We ran PBE0@PBE on Si2GeO6 [C222] (uniaxial [100] strain of +2%, laterally clamped) and found that its theoretical bandgap is 7.21 eV.